the aqueous oxidation of the Ge-Si bond of GeH(SiH3)F-SiH3 (a cluster model of SiGe) by H2O2, 3 further explicit waters, etchant at 1 mol/L, multistep oxidation | r²SCAN-D4/SMD//B3LYP-D4 (remark: this method missed its lab check) | ΔG of the reactant complex vs. separated reactants (25 °C): 22.6 kJ mol⁻¹ | G(INT1) − G(separated reactants) at 25 °C with the bond intact: 61.7 kJ mol⁻¹ | second-intermediate free energy ΔG measured from the separate reactants at 25 °C (bond ruptured, nothing bound in its place): 62.0 kJ mol⁻¹ | Gibbs energy of the third transition state relative to the separated reactants (Ge-O forms, O-O breaks and 2 H transfers, 25 °C): 85.9 kJ/mol | product-complex free energy at 25 °C, referenced to the free reactants: -418.5 kJ mol⁻¹
gas-phase reaction BEtCl2 → BHCl2 + C2H4 | ωB97M(2)//PBE0-D3(BJ) (remark: not checked against measurements) | molar enthalpy of reaction, Δ_rH_m, at 298 K: 146.5 kJ mol⁻¹
SiH4/AlN(10-10) adsorption system with a bare substrate, coverage 1.08 per nm², reacted: split into SiH3 (on N) and H (on Al), 1 Si-H bond opened | RPBE-D3//r²SCAN+rVV10 (remark: not checked against measurements; other products may be lower) | reactive adsorption energy from the gas (negative if exothermic): -2.32 eV
amorphous SiO2 with 4.1 OH/nm², reaction O-H* + MoO2Cl2 → O-MoO2Cl* + HCl at a full inhibitor layer of (dimethylamino)trimethylsilane (bound by SiMe3(NMe2) + H* → SiC3H9* + C2H7N; 2.8 per nm²), less one molecule per cell,, 1.45 nm² cell | optB88-vdW//r²SCAN+rVV10 (remark: not checked against measurements; one patch of a glass that a learned potential made; the slab has a lower form) | ETS relative to the separated reactants: 0.21 eV | energy barrier with respect to the adsorbed state: 0.74 eV | energy of the adsorbed products relative to the separated reactants: -0.26 eV | energy of the separated products relative to the separated reactants: 0.09 eV
gas-phase dissociation Hf(MeCp)2(OMe) → Hf(MeCp)2 + OCH3 | r²SCAN-D4//ωB97X-D3(BJ) (remark: not checked against measurements; a ground state's spin is unsure) | dissociation energy at 0 K: 4.93 eV
two-atom system of uncharged V and Rb in free space, lowest electronic state found, head-on collision, by centre-of-mass energy | scalar-relativistic Hartree-Fock (remark: not checked against measurements) | turning-point distance for a collision energy of 3000 eV: 0.3901 angstrom
wurtzite InN (#186), Zn_i, with chemical potentials relative to the elements of -0.03 eV for Zn | r²SCAN with HSE06 band edges + a hydrogenic model with r²SCAN's band mass (remark: an unsure finite-size correction; a lower state may be missing; not checked against measurements) | formation energy E_f of the defect with charge +1 for a Fermi level at the top of the valence band: 0.36 eV | formation energy E_f of the defect with charge 0 for a Fermi level at the top of the valence band: 1.03 eV
gas-phase dissociative electron attachment e⁻ + Si(vinyl)Cl2 → SiCl2⁻ + C2H3 | r²SCAN-D4//ωB97X-D3(BJ) (remark: not checked against measurements) | thermochemical onset at 0 K: 1.13 eV